Simulation summary

1. gas-phase reaction of Ta((CH₃)₃CN)(N(CH₃)₂)3 with SiH₂Cl₂ giving Ta((CH₃)₃CN)(N(CH₃)₂)2(SiHCl₂) and HN(CH₃)₂: ωB97X-D3(BJ) Ta-N distance (reacting bond in the first reactant) 2.00 Å, Ta-N Mayer bond order (reacting bond in the first reactant) 1.06, Hirshfeld charge on the Ta in the first reactant 0.67 e, H-Si distance (reacting bond in the second reactant) 1.47 Å, H-Si Mayer bond order (reacting bond in the second reactant) 0.94